Calculated properties

Crystal	Symmetry	Case	Theory	Remark	Fermi contact term for ⁶⁹Ga [MHz]	Dipolar hyperfine coupling T(⁶⁹Ga) (A∥ = A_iso + 2T) [MHz]
wurtzite GaN	P6₃mc, no. 186	zinc–manganese complex (Zn_Ga–Mn_Ga), charge -1, spin 2, about Cs symmetry, nucleus: Ga with 4 N at 1.91 to 1.96 Å, 3.17 Å from the atom with the most spin, mean of 2 alike	r2SCAN on HSE06 geometries	the isotropic part lacks core polarization; in a test radical the isotropic part was over 25% off the all-electron value	30.5	1.69